Simulation summary

crystal  symmetry  system  functional  remark  adsorption energy (E_ads) of H2O [eV]
orthorhombic Ba4Sr2Mg2MnTiMo2O18  Immm, No. 71  (301) facet  r²SCAN+U  with the H2O split  -2.84
orthorhombic Sc2Ti5O13  Cmcm, No. 63  (001) facet  r2SCAN meta-GGA  -  -1.33
rhombohedral BiAlO3  R-3, No. 148  (0001) facet  r2SCAN meta-GGA  -  -0.35